Calculated properties

Crystal & Space group & Case & Functional & Result \\
\hline
La-Pt-Al compound La$_{2}$PtAl$_{3}$ & R$\bar{3}$m & - & HSEsol & N(E) within ~0.2 eV of E$_{F}$ 0.428 states/eV per atom \\
palladium silver oxide PdAgO$_{2}$ & Pmmm & +2% biaxial strain in the (001) plane, other dimensions held & LAK & N(E) within ~0.2 eV of E$_{F}$ 0.427 states/eV per atom; mean magnitude of the group velocity on the Fermi surface 3.202 10⁵ m/s; E$_{strained}$ − E$_{unstrained}$ 7.625 meV/atom; average in-plane stress (tensile positive) 4.459 GPa \\
MgTi2Zn & P4mm & on the lattice of MgSc2Zn & r2SCAN & N(E) within ~0.2 eV of E$_{F}$ 0.785 states/eV per atom; mean magnitude of the group velocity on the Fermi surface 2.892 10⁵ m/s; free-carrier plasma energy averaged over all directions 3.247 eV; basal-plane Drude plasma energy ħω_p 3.060 eV; bare c-axis plasma frequency ω$_{p}$,c 3.593 eV; mean ρ$_{0}$ × λ over crystal directions 16.47 10⁻¹⁶ Ω m² \\
Re-Rh compound ReRh$_{2}$ & Immm & - & HISS & N(E) within ~0.2 eV of E$_{F}$ 0.500 states/eV per atom; mean magnitude of the group velocity on the Fermi surface 7.297 10⁵ m/s; shear modulus (VRH average) 209.2 GPa; E$_{Hill}$ 527.8 GPa; VRH Poisson's ratio 0.261; aggregate compressional wave velocity V$_{P}$ 6.357 km/s \\